formula; space group; functional; ρ_calc [g/cc]; decomposition energy (negative if stable) [meV per atom]; cohesive energy [eV/atom]; D(E_F) [per eV per atom]
Na3Mn2P3; R-3m; r2SCAN meta-GGA; 2.44; 367; 2.78; 0.43